{"compound": "Ba3LaO4", "space_group": "I4/mmm", "system": "(100) surface, 13.4 Å film", "method": "N12", "near-Fermi-level density of states (DOS, window half-width ≈ 0.2 eV) [states/eV per atom]": 0.355}
{"compound": "triclinic SnNi8As2", "space_group": "P-1, triclinic", "system": "(100) slab, slab thickness = 12.3 Å", "method": "PBEsol", "near-Fermi-level density of states (DOS, window half-width ≈ 0.2 eV) [states/eV per atom]": 0.710}
{"compound": "Ga2InNi2", "system": "thin film exposing the (10-10) face, thickness t ≈ 11 Å (ordered-cell indices), Zn substitution at the outermost Ga sites", "method": "r²SCAN-L", "near-Fermi-level density of states (DOS, window half-width ≈ 0.2 eV) [states/eV per atom]": 0.480}
{"compound": "cubic MoW2Nb", "space_group": "Fm-3m, cubic", "system": "(110) slab, slab thickness = 4.5 Å", "method": "r2SCAN", "near-Fermi-level density of states (DOS, window half-width ≈ 0.2 eV) [states/eV per atom]": 0.943}
{"compound": "hexagonal Co2AsTe2", "space_group": "P63/mmc, hexagonal", "system": "2D sheet, 2L", "method": "vdW-DF3-opt2", "near-Fermi-level density of states (DOS, window half-width ≈ 0.2 eV) [states/eV per atom]": 0.550}
{"compound": "tetragonal CuNiPd", "space_group": "I4mm, tetragonal", "system": "(110) slab, slab thickness = 7.5 Å", "method": "vdW-DF-cx", "near-Fermi-level density of states (DOS, window half-width ≈ 0.2 eV) [states/eV per atom]": 1.548, "electron spin polarization in an energy window around EF [%]": -70.12, "largest local magnetic moment (spin contribution) [Bohr magnetons]": 0.697}
{"compound": "rhombohedral Al4Co3", "space_group": "R-3m, rhombohedral", "system": "(0001) slab, slab thickness = 19.2 Å", "method": "r2SCAN", "near-Fermi-level density of states (DOS, window half-width ≈ 0.2 eV) [states/eV per atom]": 0.680}
{"compound": "TaNi5", "space_group": "Cmmm", "method": "LDA", "near-Fermi-level density of states (DOS, window half-width ≈ 0.2 eV) [states/eV per atom]": 0.785}
{"compound": "hexagonal SnCe", "space_group": "P63/mmc, hexagonal", "method": "BEEF-vdW", "near-Fermi-level density of states (DOS, window half-width ≈ 0.2 eV) [states/eV per atom]": 6.410, "average Fermi velocity [10⁵ m/s]": 0.304}
{"compound": "YPt4Ge", "system": "(001) film, about 14 Å thick (on the ordered crystal's own axes), with La for the outermost Y", "method": "PBEsol", "near-Fermi-level density of states (DOS, window half-width ≈ 0.2 eV) [states/eV per atom]": 0.397}
{"compound": "TaWN2", "space_group": "P3m1", "system": "(11-20) surface, 4.5 Å film", "method": "HSE06", "remark": "doubtful: the cells may differ in a second way, such as a distortion that only some of them made, so their differences needn't come from the stated change", "near-Fermi-level density of states (DOS, window half-width ≈ 0.2 eV) [states/eV per atom]": 0.185}
{"compound": "tetragonal Au5Ta", "space_group": "P4/mmm, tetragonal", "system": "(110) slab, slab thickness = 6.2 Å", "method": "PBEsol", "near-Fermi-level density of states (DOS, window half-width ≈ 0.2 eV) [states/eV per atom]": 0.569}
{"compound": "tetragonal AuPt", "space_group": "P4/nmm, tetragonal", "system": "(101) slab, slab thickness = 10.6 Å", "method": "WC", "near-Fermi-level density of states (DOS, window half-width ≈ 0.2 eV) [states/eV per atom]": 0.819}
{"compound": "Zr2TaRh", "space_group": "P4/mmm", "system": "(110) surface, 9.3 Å film", "method": "PBEsol", "near-Fermi-level density of states (DOS, window half-width ≈ 0.2 eV) [states/eV per atom]": 1.005}
{"compound": "cubic PdMoTiZr", "space_group": "F-43m, cubic", "system": "(110) slab, slab thickness = 6.8 Å", "method": "r2SCAN", "near-Fermi-level density of states (DOS, window half-width ≈ 0.2 eV) [states/eV per atom]": 0.925}
{"compound": "orthorhombic GaNiV4", "space_group": "Cmmm, orthorhombic", "system": "(100) slab, slab thickness = 3.9 Å", "method": "r2SCAN", "near-Fermi-level density of states (DOS, window half-width ≈ 0.2 eV) [states/eV per atom]": 1.242}